Task: estimate the r²SCAN+rVV10 result for the reaction O-Si(nPr)Cl2* + H → O-SiCl2* + C3H8 (ligand's removal by a hydrogen atom; following O-H* + Si(nPr)Cl3 → O-Si(nPr)Cl2* + HCl; the grafted Si is bonded to one O of the surface) on α-cristobalite SiO<sub>2</sub>(101) with 4.9 single Si-OH groups per nm² (slab model with a 1.63 nm² lateral cell) (remark: not checked against measurements).
Answer: activation barrier (from the adsorbed state) 1.00 eV, transition-state energy (relative to the separated reactants) 0.99 eV, reverse barrier (from an intermediate) 1.73 eV and overall barrier (largest rise from any state to a later one, desorption included) 1.00 eV